Relaxed structures from a DFT study of Be on Si's site at the Si core of the Lomer edge dislocation in SiC (F-43m)

They can include metastable forms and reference structures, such as a clean host or a free molecule. Learned potentials proposed many of the starting structures, and made any amorphous part.

The defect in the dipole's cell (BeC280Si279), relaxed in r2SCAN:
560
Lattice="15.3561 -15.482 -1.5404 15.3562 15.482 1.5401 0 0 12.3218" pbc="T T T"
Si 15.315 -13.822 0
C 13.916 -12.655 0
C 16.969 -12.726 0
Si 15.749 -9.401 0
Si 18.829 -9.445 0
Si 12.738 -9.324 0
Si 9.728 -9.21 0
C 20.432 -8.352 0
C 14.277 -8.268 0
C 17.314 -8.306 0
C 8.187 -8.198 0
C 11.271 -8.211 0.001
Si 6.652 -5.156 -0.002
Si 9.718 -5.166 0
Si 12.735 -5.079 0.002
Si 15.734 -4.995 0.002
Si 18.822 -4.95 0
Si 21.967 -4.879 0
Si 25.123 -4.877 0
C 8.194 -4.17 -0.009
C 5.182 -4.056 -0.002
C 11.194 -4.064 0.005
C 14.165 -3.913 0.004
C 17.214 -3.862 0.001
C 20.338 -3.79 0
C 26.75 -3.79 0
C 23.544 -3.691 0
Si 7.021 -1.052 -0.022
Si 9.32 -1.027 0.016
Si 4.18 -0.68 -0.001
Si 12.186 -0.67 0.007
Si 1.129 -0.583 0
Si 15.245 -0.582 0.002
Si 18.352 -0.516 0.001
Si 28.736 -0.516 0
Si 21.55 -0.365 0
Si 25.539 -0.365 0
C 15.068 -14.907 1.54
Si 14.074 -11.567 1.54
Si 17.125 -11.635 1.54
C 18.761 -10.561 1.54
C 15.665 -10.492 1.54
C 12.677 -10.378 1.541
Si 8.186 -7.185 1.54
Si 11.27 -7.191 1.541
Si 14.287 -7.2 1.541
Si 17.326 -7.196 1.541
Si 20.436 -7.204 1.54
Si 23.544 -7.205 1.54
C 6.643 -6.175 1.539
C 9.734 -6.179 1.541
C 12.777 -6.121 1.541
C 15.788 -6.085 1.541
C 18.867 -6.075 1.54
C 21.988 -6.033 1.54
Si 8.182 -3.173 1.537
Si 5.253 -3.016 1.54
Si 11.12 -3.016 1.544
Si 14.038 -2.822 1.542
Si 17.095 -2.759 1.541
Si 20.256 -2.666 1.54
Si 26.834 -2.666 1.54
Si 23.545 -2.536 1.54
C 6.771 -2.045 1.541
C 9.603 -2.049 1.54
C 3.929 -1.76 1.541
C 12.441 -1.758 1.539
C 15.46 -1.671 1.54
C 18.556 -1.612 1.54
C 28.53 -1.612 1.54
C 21.77 -1.48 1.54
C 25.317 -1.48 1.54
Si 6.228 1.43 1.537
Si 10.132 1.443 1.545
Si 3.049 1.595 1.54
Si 13.322 1.601 1.542
Si 16.414 1.663 1.541
Si 19.437 1.758 1.541
Si 27.649 1.756 1.54
Si 22.253 2.085 1.54
Si 24.831 2.083 1.54
C 8.192 2.413 1.541
C 4.78 2.656 1.541
C 11.592 2.658 1.541
C 14.759 2.757 1.54
C 17.813 2.829 1.54
C 20.699 3.047 1.54
C 26.386 3.045 1.54
C 23.543 3.32 1.54
Si 6.623 5.947 1.541
Si 9.754 5.952 1.541
Si 12.902 6.042 1.54
Si 15.983 6.086 1.54
Si 18.993 6.163 1.54
Si 22.001 6.273 1.54
C 8.188 7.114 1.541
C 11.3 7.133 1.541
C 14.417 7.178 1.54
C 17.454 7.217 1.54
C 20.461 7.274 1.54
Si 19.001 10.414 1.538
Si 12.914 10.536 1.54
Si 16.003 10.494 1.54
C 14.519 11.623 1.54
C 17.569 11.576 1.54
Si 15.315 -13.822 3.081
C 13.916 -12.655 3.081
C 16.969 -12.726 3.08
Si 15.749 -9.401 3.081
Si 18.829 -9.445 3.081
Si 12.737 -9.323 3.081
Si 9.728 -9.21 3.081
C 20.432 -8.352 3.08
C 14.276 -8.267 3.081
C 17.314 -8.306 3.081
C 8.187 -8.197 3.081
C 11.27 -8.211 3.081
Si 6.649 -5.16 3.081
Si 9.722 -5.163 3.081
Si 12.733 -5.074 3.081
Si 15.731 -4.991 3.081
Si 18.821 -4.949 3.081
Si 21.967 -4.878 3.08
Si 25.123 -4.877 3.08
C 8.188 -4.175 3.081
C 5.179 -4.059 3.081
C 11.196 -4.061 3.081
C 14.162 -3.907 3.081
C 17.213 -3.861 3.081
C 20.338 -3.79 3.081
C 26.75 -3.79 3.08
C 23.544 -3.691 3.08
Si 7.032 -1.042 3.081
Si 9.331 -1.037 3.08
Si 4.177 -0.68 3.081
Si 12.191 -0.674 3.08
Si 1.127 -0.584 3.081
Si 15.246 -0.582 3.081
Si 18.353 -0.515 3.081
Si 28.735 -0.516 3.08
Si 21.55 -0.365 3.081
Si 25.539 -0.365 3.08
C 5.896 0.377 3.081
C 10.474 0.379 3.08
C 2.799 0.514 3.081
C 13.572 0.515 3.08
C 16.661 0.576 3.081
C 19.758 0.672 3.081
C 27.327 0.671 3.08
C 22.724 1.068 3.08
C 24.361 1.066 3.081
Si 8.188 3.58 3.081
Si 4.908 3.759 3.081
Si 11.465 3.766 3.081
Si 14.606 3.852 3.081
Si 17.656 3.918 3.081
Si 20.608 4.099 3.081
Si 26.478 4.097 3.081
Si 23.543 4.286 3.081
C 6.597 4.785 3.081
C 9.779 4.788 3.081
C 12.97 4.923 3.081
C 16.065 4.992 3.081
C 19.053 5.107 3.081
C 22.013 5.268 3.081
C 25.074 5.267 3.081
Si 11.298 8.282 3.081
Si 14.407 8.291 3.08
Si 17.445 8.287 3.08
Si 20.46 8.297 3.08
C 9.744 9.449 3.081
C 12.866 9.409 3.081
C 15.944 9.4 3.08
C 18.955 9.364 3.079
Si 14.638 12.724 3.08
Si 17.693 12.66 3.08
C 16.268 13.811 3.08
C 15.069 -14.908 4.621
Si 14.075 -11.568 4.621
Si 17.126 -11.635 4.621
C 18.762 -10.562 4.62
C 15.666 -10.492 4.621
C 12.678 -10.378 4.621
Si 8.186 -7.185 4.621
Si 11.27 -7.191 4.62
Si 14.287 -7.2 4.62
Si 17.327 -7.196 4.62
Si 20.436 -7.205 4.621
Si 23.544 -7.205 4.62
C 6.643 -6.175 4.622
C 9.734 -6.179 4.621
C 12.777 -6.121 4.62
C 15.788 -6.085 4.62
C 18.867 -6.075 4.621
C 21.988 -6.034 4.621
Si 8.182 -3.173 4.624
Si 5.253 -3.016 4.622
Si 11.12 -3.016 4.617
Si 14.038 -2.822 4.62
Si 17.095 -2.759 4.62
Si 20.256 -2.666 4.621
Si 26.834 -2.666 4.621
Si 23.545 -2.536 4.621
C 6.771 -2.045 4.621
C 9.603 -2.049 4.62
C 3.929 -1.76 4.62
C 12.441 -1.758 4.622
C 15.46 -1.671 4.621
C 18.556 -1.612 4.621
C 28.53 -1.612 4.621
C 21.77 -1.48 4.621
C 25.317 -1.481 4.621
Si 6.228 1.43 4.624
Si 10.132 1.443 4.616
Si 3.049 1.595 4.622
Si 13.322 1.601 4.619
Si 16.414 1.663 4.62
Si 19.437 1.758 4.621
Si 27.649 1.756 4.621
Si 22.253 2.085 4.621
Si 24.831 2.083 4.621
C 8.192 2.413 4.62
C 4.78 2.656 4.62
C 11.592 2.658 4.62
C 14.759 2.757 4.621
C 17.813 2.829 4.621
C 20.699 3.047 4.621
C 26.386 3.045 4.621
C 23.543 3.32 4.621
Si 6.622 5.947 4.62
Si 9.754 5.952 4.62
Si 12.902 6.042 4.621
Si 15.983 6.086 4.621
Si 18.994 6.164 4.621
Si 22.001 6.274 4.621
C 8.188 7.114 4.62
C 11.3 7.133 4.62
C 14.417 7.178 4.621
C 17.455 7.217 4.621
C 20.462 7.276 4.621
Si 18.998 10.411 4.621
Si 12.913 10.536 4.621
Si 16.002 10.494 4.621
C 14.518 11.622 4.621
C 17.567 11.575 4.621
Si 9.32 -1.027 6.144
Si 15.318 -13.822 6.161
C 13.918 -12.655 6.161
C 16.972 -12.728 6.161
Si 15.749 -9.401 6.161
Si 18.83 -9.447 6.161
Si 12.738 -9.324 6.161
Si 9.728 -9.211 6.161
C 20.433 -8.353 6.161
C 14.277 -8.268 6.161
C 17.315 -8.307 6.161
C 8.187 -8.198 6.161
C 11.271 -8.211 6.16
Si 6.652 -5.156 6.163
Si 9.718 -5.166 6.161
Si 12.735 -5.079 6.159
Si 15.734 -4.995 6.159
Si 18.822 -4.95 6.161
Si 21.967 -4.879 6.161
Si 25.123 -4.878 6.161
C 8.194 -4.17 6.17
C 5.182 -4.056 6.163
C 11.194 -4.064 6.156
C 14.165 -3.913 6.157
C 17.214 -3.862 6.16
C 20.338 -3.79 6.161
C 26.75 -3.79 6.161
C 23.544 -3.691 6.161
Si 7.021 -1.052 6.183
Si 4.18 -0.68 6.163
Si 12.186 -0.67 6.155
Si 1.129 -0.583 6.162
Si 15.245 -0.582 6.159
Si 18.352 -0.516 6.161
Si 28.736 -0.516 6.161
Si 21.55 -0.365 6.161
Si 25.539 -0.365 6.161
C 5.895 0.375 6.156
C 10.466 0.384 6.163
C 2.801 0.514 6.161
C 13.567 0.515 6.162
C 16.658 0.576 6.161
C 19.757 0.672 6.161
C 27.327 0.671 6.161
C 22.723 1.068 6.161
C 24.361 1.066 6.161
Si 8.185 3.587 6.158
Si 4.91 3.756 6.164
Si 11.462 3.766 6.16
Si 14.603 3.851 6.161
Si 17.655 3.918 6.161
Si 20.607 4.099 6.161
Si 26.478 4.097 6.161
Si 23.543 4.286 6.161
C 6.597 4.787 6.159
C 9.779 4.792 6.159
C 12.968 4.922 6.162
C 16.064 4.991 6.162
C 19.052 5.107 6.161
C 22.012 5.268 6.161
C 25.074 5.267 6.161
Si 11.298 8.282 6.161
Si 14.407 8.291 6.161
Si 17.445 8.287 6.162
Si 20.46 8.298 6.162
C 9.744 9.449 6.161
C 12.866 9.409 6.161
C 15.944 9.4 6.161
C 18.955 9.365 6.162
Si 14.638 12.724 6.161
Si 17.693 12.66 6.161
C 16.268 13.811 6.161
C 15.073 -14.908 7.701
Si 14.076 -11.568 7.701
Si 17.127 -11.636 7.701
C 18.764 -10.564 7.701
C 15.666 -10.492 7.701
C 12.678 -10.378 7.701
Si 8.185 -7.186 7.701
Si 11.271 -7.193 7.701
Si 14.288 -7.201 7.701
Si 17.327 -7.197 7.701
Si 20.437 -7.205 7.701
Si 23.545 -7.205 7.701
C 6.642 -6.177 7.701
C 9.735 -6.181 7.701
C 12.778 -6.122 7.7
C 15.788 -6.086 7.701
C 18.867 -6.076 7.701
C 21.989 -6.034 7.701
Si 8.155 -3.161 7.72
Si 5.274 -2.999 7.706
Si 11.132 -3.042 7.693
Si 14.052 -2.838 7.695
Si 17.098 -2.762 7.7
Si 20.257 -2.667 7.701
Si 26.835 -2.666 7.701
Si 23.546 -2.537 7.701
C 6.789 -2.024 7.718
C 9.601 -2.046 7.694
C 3.933 -1.759 7.701
C 12.447 -1.777 7.689
C 15.461 -1.673 7.7
C 18.556 -1.612 7.701
C 28.532 -1.612 7.701
C 21.77 -1.48 7.701
C 25.318 -1.48 7.701
Si 6.225 1.392 7.724
Si 10.072 1.478 7.673
Si 3.057 1.596 7.703
Si 13.303 1.605 7.694
Si 16.408 1.663 7.7
Si 19.434 1.758 7.701
Si 27.65 1.756 7.701
Si 22.253 2.085 7.701
Si 24.831 2.083 7.701
C 8.202 2.426 7.692
C 4.788 2.651 7.699
C 11.573 2.653 7.702
C 14.749 2.754 7.703
C 17.809 2.828 7.701
C 20.698 3.046 7.701
C 26.386 3.045 7.701
C 23.542 3.32 7.701
Si 6.623 5.945 7.701
Si 9.754 5.952 7.7
Si 12.901 6.042 7.702
Si 15.982 6.086 7.702
Si 18.993 6.163 7.701
Si 22.001 6.273 7.701
C 8.188 7.114 7.701
C 11.3 7.134 7.701
C 14.417 7.178 7.702
C 17.454 7.217 7.702
C 20.461 7.274 7.701
Si 19.001 10.414 7.704
Si 12.914 10.536 7.702
Si 16.003 10.495 7.702
C 14.519 11.623 7.702
C 17.569 11.576 7.702
Si 15.318 -13.822 9.241
C 13.918 -12.655 9.241
C 16.972 -12.728 9.241
Si 15.749 -9.401 9.241
Si 18.83 -9.447 9.241
Si 12.738 -9.324 9.241
Si 9.728 -9.211 9.241
C 20.433 -8.353 9.241
C 14.277 -8.268 9.241
C 17.315 -8.307 9.241
C 8.187 -8.198 9.241
C 11.271 -8.211 9.241
Si 6.647 -5.16 9.242
Si 9.719 -5.171 9.241
Si 12.737 -5.082 9.241
Si 15.735 -4.996 9.241
Si 18.823 -4.951 9.241
Si 21.968 -4.879 9.241
Si 25.124 -4.878 9.241
C 8.192 -4.181 9.242
C 5.183 -4.055 9.242
C 11.196 -4.065 9.241
C 14.164 -3.913 9.241
C 17.214 -3.862 9.241
C 20.339 -3.79 9.241
C 26.75 -3.79 9.241
C 23.545 -3.691 9.241
Be 6.709 -1.171 9.242
Si 9.546 -1.145 9.242
Si 4.211 -0.672 9.242
Si 12.26 -0.748 9.241
Si 1.137 -0.583 9.242
Si 15.253 -0.593 9.241
Si 18.353 -0.517 9.241
Si 28.738 -0.516 9.241
Si 21.55 -0.365 9.241
Si 25.54 -0.365 9.241
C 5.947 0.353 9.242
C 10.293 0.445 9.241
C 2.812 0.513 9.242
C 13.544 0.523 9.242
C 16.652 0.578 9.241
C 19.755 0.673 9.241
C 27.329 0.671 9.241
C 22.723 1.068 9.241
C 24.361 1.066 9.241
Si 8.192 3.585 9.242
Si 4.911 3.751 9.242
Si 11.457 3.766 9.241
Si 14.6 3.851 9.242
Si 17.654 3.918 9.242
Si 20.607 4.099 9.241
Si 26.478 4.097 9.241
Si 23.542 4.286 9.241
C 6.6 4.783 9.242
C 9.779 4.794 9.242
C 12.966 4.921 9.242
C 16.062 4.991 9.242
C 19.051 5.106 9.241
C 22.012 5.267 9.241
C 25.074 5.267 9.241
Si 11.298 8.282 9.242
Si 14.408 8.291 9.242
Si 17.446 8.288 9.242
Si 20.459 8.297 9.241
C 9.744 9.449 9.242
C 12.866 9.409 9.242
C 15.945 9.4 9.242
C 18.955 9.365 9.242
Si 14.641 12.725 9.242
Si 17.7 12.663 9.242
C 16.272 13.811 9.242
C 15.069 -14.907 10.782
Si 14.075 -11.568 10.782
Si 17.126 -11.635 10.781
C 18.762 -10.562 10.782
C 15.666 -10.492 10.782
C 12.678 -10.378 10.782
Si 8.185 -7.186 10.782
Si 11.271 -7.193 10.782
Si 14.288 -7.201 10.782
Si 17.327 -7.197 10.782
Si 20.436 -7.205 10.782
Si 23.545 -7.205 10.782
C 6.642 -6.177 10.782
C 9.735 -6.181 10.782
C 12.777 -6.122 10.783
C 15.788 -6.086 10.782
C 18.867 -6.076 10.782
C 21.989 -6.034 10.782
Si 8.155 -3.162 10.763
Si 5.274 -2.999 10.777
Si 11.132 -3.042 10.789
Si 14.052 -2.838 10.788
Si 17.098 -2.762 10.782
Si 20.257 -2.667 10.782
Si 26.835 -2.666 10.782
Si 23.546 -2.537 10.782
C 6.789 -2.025 10.766
C 9.601 -2.047 10.789
C 3.933 -1.759 10.782
C 12.447 -1.777 10.794
C 15.461 -1.673 10.783
C 18.556 -1.612 10.782
C 28.531 -1.612 10.782
C 21.77 -1.48 10.782
C 25.318 -1.48 10.782
Si 6.225 1.392 10.759
Si 10.072 1.478 10.81
Si 3.057 1.596 10.781
Si 13.303 1.605 10.789
Si 16.408 1.663 10.783
Si 19.434 1.758 10.782
Si 27.65 1.756 10.782
Si 22.253 2.085 10.782
Si 24.831 2.083 10.782
C 8.203 2.426 10.791
C 4.788 2.652 10.784
C 11.574 2.653 10.781
C 14.749 2.754 10.78
C 17.809 2.828 10.781
C 20.698 3.046 10.782
C 26.386 3.045 10.781
C 23.542 3.32 10.782
Si 6.624 5.945 10.782
Si 9.754 5.952 10.783
Si 12.901 6.042 10.782
Si 15.982 6.086 10.781
Si 18.993 6.163 10.782
Si 22.001 6.273 10.782
C 8.188 7.114 10.782
C 11.3 7.134 10.782
C 14.417 7.178 10.781
C 17.454 7.217 10.782
C 20.461 7.274 10.782
Si 19.003 10.416 10.782
Si 12.915 10.536 10.782
Si 16.005 10.496 10.782
C 14.52 11.623 10.782
C 17.571 11.577 10.782
C 5.894 0.375 12.327
C 10.466 0.384 12.32
C 2.801 0.514 12.322
C 13.567 0.515 12.321
C 16.658 0.576 12.322
C 19.757 0.672 12.322
C 27.327 0.671 12.322
C 22.723 1.068 12.322
C 24.361 1.066 12.322
Si 8.185 3.587 12.325
Si 4.91 3.756 12.32
Si 11.461 3.766 12.323
Si 14.603 3.851 12.322
Si 17.655 3.918 12.322
Si 20.607 4.099 12.322
Si 26.478 4.097 12.322
Si 23.543 4.286 12.322
C 6.597 4.787 12.324
C 9.779 4.792 12.325
C 12.968 4.922 12.321
C 16.064 4.991 12.321
C 19.052 5.107 12.322
C 22.012 5.267 12.322
C 25.074 5.267 12.322
Si 11.298 8.282 12.322
Si 14.408 8.291 12.322
Si 17.446 8.288 12.321
Si 20.459 8.297 12.322
C 9.744 9.449 12.322
C 12.866 9.409 12.322
C 15.945 9.4 12.322
C 18.955 9.364 12.321
Si 14.641 12.725 12.322
Si 17.7 12.663 12.322
C 16.272 13.811 12.322
